Calculated properties

DFT (r2SCAN) run on rutile MgF2 (space group P42/mnm) finished: calculated bandgap energy = 8.11 eV; vs measured: band gap 12.0 eV